First-principles data

Sc5MgN6 (C2/m), (0 1 0) face, thickness t = 4.7 Å by HISS -> E_vac − EF 4.06 eV